First-principles data

reaction Ni(acac)2* → Ni(CH3C(O)CHC(CH2)O)(acac)* + H* on Ni/Si-terminated NiSi(111) precovered with 2.6 H per nm², 1.54 nm² cell, acac: acetylacetonate by r2SCAN+rVV10//rev-vdW-DF2 (remark: the same calculation in rev-vdW-DF2 missed its lab check on clean surfaces' barriers; it binds differently on the clean surface) => energy of the transition state less that on the clean surface, both relative to the gas 0.87 eV
reaction SiF* → F* + Si* on Si-terminated NbSi2(10-12) precovered with 13.7 Si per nm², 1.53 nm² cell by optB88-vdW//rev-vdW-DF2 (remark: the same calculation in rev-vdW-DF2 missed its lab check on clean surfaces' barriers; the layer has a lower arrangement that the search missed; the surface itself rearranges) => energy of the transition state less that on the clean surface, both relative to the gas -0.19 eV
step HCOOH* → COOH* + H* on hfac-precovered Rh(211) (1.7 hfac/nm²), 1.78 nm² cell, hfac: hexafluoroacetylacetonate by r2SCAN+rVV10//rev-vdW-DF2 (remark: the same calculation in rev-vdW-DF2 missed its lab check on clean surfaces' barriers; the layer has a lower arrangement that the search missed; the search may have missed a lower arrangement of the layer; the saddle is mainly another motion than the bond's breaking; the slab's lower magnetic state isn't used; the clean surface's cell may differ in width) => energy of the transition state less that on the clean surface, both relative to the gas 0.25 eV
adsorbed MoBr4 reacting with adsorbed Si to give adsorbed MoBr3 plus adsorbed SiBr on the Si-terminated (112) surface of tetragonal MoSi2 precovered with 16.9 Si per nm², 1.24 nm² cell by rev-vdW-DF2 (remark: this method missed its lab check on clean surfaces' barriers; the layer has a lower arrangement that the search missed; the surface itself rearranges; the layer rearranges into a lower form than its reference; the clean surface's value is doubtful) => energy of the transition state less that on the clean surface, both relative to the gas -0.61 eV
MoOCl4* → MoOCl3* + Cl* elementary reaction on Si-terminated Mo3Si ((110) facet) with an Cl precoverage of 7.4 per nm², 1.35 nm² cell by optB88-vdW//rev-vdW-DF2 (remark: the same calculation in rev-vdW-DF2 missed its lab check on clean surfaces' barriers; the layer rearranges into a higher form than its reference, and a lower one may exist; only an estimate, as no saddle converged; it binds differently on the clean surface) => energy of the transition state less that on the clean surface, both relative to the gas 3.65 eV
reaction MoO2(acac)2* → MoO2(CH3C(O)CHC(CH2)O)(acac)* + H* on Mo(321) precovered with 16.2 B per nm², 1.67 nm² cell, acac: acetylacetonate by r2SCAN+rVV10//rev-vdW-DF2 (remark: the same calculation in rev-vdW-DF2 missed its lab check on clean surfaces' barriers; the clean surface was searched harder than the layer; it binds differently on the clean surface) => energy of the transition state less that on the clean surface, both relative to the gas 3.62 eV
reaction SiH3N(CH3)2* → N(CH3)2* + SiH3* on Si-terminated CoSi2(111) precovered with 3.4 (EtCp) per nm², 1.49 nm² cell by RPBE//rev-vdW-DF2 (remark: the layer has a lower arrangement that the search missed; it binds differently on the clean surface; the clean surface's cell may differ in width; the clean surface's value is doubtful) => energy of the transition state less that on the clean surface, both relative to the gas 2.24 eV
reaction SiH2Cl2* → SiHCl2* + H* on Si-terminated PtSi(011) (axes b < a < c) precovered with 5.1 F per nm², 1.58 nm² cell by RPBE//rev-vdW-DF2 (remark: it binds differently on the clean surface) => energy of the transition state less that on the clean surface, both relative to the gas 0.59 eV
the reaction CH3CH2I* → CH3CHI* + H* on Ir(111) precovered with 3.1 acac per nm², 1.61 nm² cell, acac: acetylacetonate by optB88-vdW//rev-vdW-DF2 (remark: the same calculation in rev-vdW-DF2 missed its lab check on clean surfaces' barriers; the layer has a lower arrangement that the search missed; the layer rearranges into a higher form than its reference, and a lower one may exist; the search may have missed a lower arrangement of the layer; it binds differently on the clean surface; the clean surface's cell may differ in width) => energy of the transition state less that on the clean surface, both relative to the gas 1.98 eV
dissociation of adsorbed SiH3Cl into SiH3* and Cl* on the Ru/Si-terminated (110) surface of CsCl-type RuSi at a F precoverage of 12.3 nm⁻², 0.97 nm² cell by rev-vdW-DF2 (remark: this method missed its lab check on clean surfaces' barriers; the layer has a lower arrangement that the search missed; the barrier may be far too high, as the path may not begin at the reactant's lowest pose; the surface itself rearranges; counts from the reactant's rearranged layer; the top may be too high, as its layer is in a higher form than the reactant's; may include a further rebuilding of the surface; only an estimate, as no saddle converged; it binds differently on the clean surface) => energy of the transition state less that on the clean surface, both relative to the gas 1.76 eV
RhCl3* + H* → RhCl2* + HCl* on Al/Rh-terminated RhAl(110) with 11.9 H·nm⁻² preadsorbed, 1.01 nm² cell by r2SCAN+rVV10//rev-vdW-DF2 (remark: the same calculation in rev-vdW-DF2 missed its lab check on clean surfaces' barriers; the layer rearranges into a higher form than its reference, and a lower one may exist; the clean surface's value is doubtful) => energy of the transition state less that on the clean surface, both relative to the gas 1.56 eV
the reaction SiCl4* → SiCl3* + Cl* on Si-terminated C54-TiSi2(111) precovered with 1.7 C6H6 per nm², 1.82 nm² cell by optB88-vdW//rev-vdW-DF2 (remark: the same calculation in rev-vdW-DF2 missed its lab check on clean surfaces' barriers; the clean surface's cell may differ in width) => energy of the transition state less that on the clean surface, both relative to the gas -0.29 eV
WOF4* → WOF3* + F* on the Si-terminated tetragonal WSi2(112) surface with 4.8 CH3/nm² preadsorbed, 1.24 nm² cell by rev-vdW-DF2 (remark: this method missed its lab check on clean surfaces' barriers; the layer rearranges into a higher form than its reference, and a lower one may exist; it binds differently on the clean surface; the clean surface's value is doubtful) => energy of the transition state less that on the clean surface, both relative to the gas 1.43 eV
the reaction Al(CH3)2Cl* → Al(CH3)2* + Cl* on Al/Ni-terminated NiAl(110) precovered with 2.4 acac per nm², 1.64 nm² cell, acac: acetylacetonate by r2SCAN+rVV10//rev-vdW-DF2 (remark: the same calculation in rev-vdW-DF2 missed its lab check on clean surfaces' barriers; the saddle has no imaginary mode on a rigid slab; the clean surface's cell may differ in width) => energy of the transition state less that on the clean surface, both relative to the gas -0.07 eV
reaction Al(CH3)3* → Al(CH3)2* + CH3* on Al-terminated θ-CuAl2(001) precovered with 1.1 iPr-amd per nm², 1.83 nm² cell, iPr-amd: N,N'-diisopropylacetamidinate by rev-vdW-DF2 (remark: this method missed its lab check on clean surfaces' barriers; the clean surface's cell may differ in width) => energy of the transition state less that on the clean surface, both relative to the gas 0.15 eV
reaction Ti(N(CH3)2)2Cl2* → Ti(N(CH3)2)Cl2* + N(CH3)2* on Al-terminated Al3Ti(110) precovered with 17.9 Ti per nm², 1.4 nm² cell by rev-vdW-DF2 (remark: this method missed its lab check on clean surfaces' barriers; the surface itself rearranges; the program warned about an electronic state) => energy of the transition state less that on the clean surface, both relative to the gas -4.10 eV
reaction Ru(C6H6)(chd)* + O* → Ru(chd)* + cyclo[CH(O)CHCHCHCHCH]* on Ru(0001) precovered with 5.0 O per nm², 1.59 nm² cell, chd: 1,3-cyclohexadiene by optB88-vdW//rev-vdW-DF2 (remark: the same calculation in rev-vdW-DF2 missed its lab check on clean surfaces' barriers; the clean surface's value is doubtful; only an estimate, as no saddle converged; the clean surface's cell may differ in width) => energy of the transition state less that on the clean surface, both relative to the gas 0.56 eV
the reaction SiHCl3* → SiHCl2* + Cl* on Co/Si-terminated CoSi(100) precovered with 8.5 Cl per nm², 1.17 nm² cell by optB88-vdW//rev-vdW-DF2 (remark: the same calculation in rev-vdW-DF2 missed its lab check on clean surfaces' barriers; the saddle has no imaginary mode on a rigid slab; the layer rearranges into a higher form than its reference, and a lower one may exist; it binds differently on the clean surface) => energy of the transition state less that on the clean surface, both relative to the gas 3.63 eV
the reaction SiH2I2* → SiH2I* + I* on Si-terminated IrSi(011) (axes b < a < c) precovered with 5.1 F per nm², 1.57 nm² cell by r2SCAN+rVV10//rev-vdW-DF2 (remark: the same calculation in rev-vdW-DF2 missed its lab check on clean surfaces' barriers; the clean surface's value is doubtful) => energy of the transition state less that on the clean surface, both relative to the gas 0.14 eV
reaction Al(C2H5)3* → Al(C2H5)2* + C2H5* on Al-terminated γ-TiAl(110) precovered with 6.6 C2H5 per nm², 1.37 nm² cell by optB88-vdW//rev-vdW-DF2 (remark: the same calculation in rev-vdW-DF2 missed its lab check on clean surfaces' barriers; the barrier may be too high, as the path starts above the reactants' lowest state; the saddle has no imaginary mode on a rigid slab; the surface itself rearranges; the layer rearranges into a higher form than its reference, and a lower one may exist; may include a further rebuilding of the surface; it binds differently on the clean surface) => energy of the transition state less that on the clean surface, both relative to the gas 3.61 eV
the reaction SiH4* → SiH3* + H* on Ni-terminated δ-Ni2Si(100) (axes b < a < c) precovered with 13.4 Si per nm², 1.05 nm² cell by optB88-vdW//rev-vdW-DF2 (remark: the same calculation in rev-vdW-DF2 missed its lab check on clean surfaces' barriers; the surface itself rearranges; it binds differently on the clean surface) => energy of the transition state less that on the clean surface, both relative to the gas 1.83 eV
reaction Ru(C6H6)(chd)* → Ru(cyclo[CCHCHCHCHCH])(chd)* + H* on Al-terminated RuAl(100) precovered with 1.2 chd per nm², 1.61 nm² cell, chd: 1,3-cyclohexadiene by RPBE//rev-vdW-DF2 (remark: the barrier may be too low, as DFT didn't follow the whole path) => energy of the transition state less that on the clean surface, both relative to the gas 0.27 eV
the reaction Si2H6* + Cl* → SiH3SiH2* + HCl* on Si-terminated MnP-type RhSi(011) (axes b < a < c) precovered with 8.8 Cl per nm², 1.58 nm² cell by r2SCAN+rVV10//rev-vdW-DF2 (remark: the same calculation in rev-vdW-DF2 missed its lab check on clean surfaces' barriers; the clean surface was searched harder than the layer; DFT didn't follow the whole path; it binds differently on the clean surface) => energy of the transition state less that on the clean surface, both relative to the gas 1.17 eV
TaCl* → Ta* + Cl* on Al-terminated Al3Ta(110) with 2.9 I/nm² precoverage, 1.4 nm² cell by rev-vdW-DF2 (remark: this method missed its lab check on clean surfaces' barriers) => energy of the transition state less that on the clean surface, both relative to the gas -1.01 eV